| formula | symmetry | system | theory | remark | result | expt. |
|---|---|---|---|---|---|---|
| alpha-PbO | P4/nmm | neutral Pb-site vacancy, 32-atom host supercell | rev-vdW-DF2 | - | mean outward shift of the defect site's first shell of neighbours 0.198 Å; largest shift of a host atom 0.200 Å | - |
| 2H-AlN | - | (101̄0) surface plane, 10.8 Å slab | LAK | - | ionization energy 5.9 eV | AlN (P63mc): ionisation energy 9.5 eV (air-exposed epitaxial film, unchanged after sputter and anneal, synchrotron ARUPS) |
| tetragonal Sc₃Y₂N₅ | I4/mmm | (110) surface plane, 9.4 Å slab | PET-OMat-S (machine-learned potential) | - | surface energy 0.9 J/m2 | - |
| rhombohedral ordered Hf₀.₅Ti₀.₅NbSi₂ | R3m | neutral Hf-site vacancy, 32-atom supercell, elemental reference states | vdW-DF-cx | doubtful: it includes the strain energy of another functional's geometry | defect formation energy 3.4 eV | - |
| chalcopyrite CuGaSe2 | I-42d | (110) surface, 7.9 Å film | PBE+D3(BJ) | - | ionization energy 5.1 eV | - |
| ThPb | - | (112̄0) thin film, around 9 angstroms thick, outermost lead swapped out for germanium | GGA-PBEsol | - | density of states within about 0.2 eV of the Fermi level 0.819 states/eV per atom | - |
| rhombohedral ScTaC₂ | R3̄m | (112̄0) surface plane, 9.5 Å slab | GGA-PBEsol | - | work function 3.7 eV | - |
| In3PAs2 | C2221 | (110) surface, 17.1 Å film | SevenNet-0 (machine-learned potential) | - | surface energy 0.6 J/m2 | - |